First-principles data

Compound; Space group; Method; Theoretical E_g (direct) [eV]
Sr2CuTeO6; I4/m; HSE06; 3.68